Computed values

With HSE06, we obtain for UOF4 (R3m) a computed direct band gap of 4.71 eV.